First-principles data

formula & symmetry & theory & calculated energy gap [eV] \\
\hline
Li$_{2}$HfTiIr$_{2}$GeSi & P$\bar{4}$m2, No. 115 & hybrid DFT (HSE06) & 1.73 \\